We ran HLE16 on Si2HCl5 (space group P21/c) (remark: doubtful) and found that its orientationally averaged effective hole mass (harmonic average) is 6.251 m0. We ran LMBJ on Cs2MnF4 (space group I4/mmm) (remark: not the ground state) and found that its orientationally averaged effective hole mass (harmonic average) is 1.681 m0 and its maximum local spin moment is 4.648 μ_B. We ran LDA on ZrPd2O6 (space group P-31m) and found that its orientationally averaged effective hole mass (harmonic average) is 1.323 m0, its G_VRH is 90.59 GPa, its aggregate Young's modulus Y (VRH) is 240.2 GPa, its single-crystal elastic constant C11 is 372.0 GPa and its single-crystal elastic constant C12 is 195.7 GPa. When NaLaIn2I6 (space group R3) (-1.5% uniaxial strain along [0001]) is calculated with SCAN, the orientationally averaged effective hole mass (harmonic average) is 1.408 m0. We ran optB88-vdW on HfO3 (space group Cmcm) (-0.5% biaxial strain in the (010) plane) (remark: doubtful) and found that its orientationally averaged effective hole mass (harmonic average) is 3.211 m0. When AlGa3S4Br4 (space group Cm) (on the lattice of AlGa3S4I4) is calculated with r²SCAN, the orientationally averaged effective hole mass (harmonic average) is 1.593 m0. When Pb2CdS3 (space group Amm2) is calculated with PBEsol, the orientationally averaged effective hole mass (harmonic average) is 0.209 m0. We ran PBEsol on tetragonal WO3 (space group P4/ncc) (+0.75% uniaxial strain along [001]) (remark: doubtful) and found that its orientationally averaged effective hole mass (harmonic average) is 1.774 m0. When GeHfO3 (space group R3m) is calculated with r²SCAN, the orientationally averaged effective hole mass (harmonic average) is 1.480 m0, the G_VRH is 52.18 GPa, the aggregate Young's modulus Y (VRH) is 138.6 GPa, the single-crystal elastic constant C11 is 268.6 GPa and the single-crystal elastic constant C12 is 145.9 GPa. We ran optB86b-vdW on C8H6O4S2W (space group P-1) (at 2 GPa) and found that its orientationally averaged effective hole mass (harmonic average) is 3.368 m0. We ran LDA on C16H11ISe (space group P1) (remark: doubtful) and found that its orientationally averaged effective hole mass (harmonic average) is 5.162 m0. We ran r²SCAN on LiCdBN2 (space group I-4m2) (on the lattice of LiMgBN2) and found that its orientationally averaged effective hole mass (harmonic average) is 0.849 m0, its single-crystal elastic constant C11 is 122.4 GPa, its single-crystal elastic constant C12 is 174.3 GPa, its single-crystal elastic constant C13 is 157.9 GPa and its single-crystal elastic constant C33 is 221.1 GPa.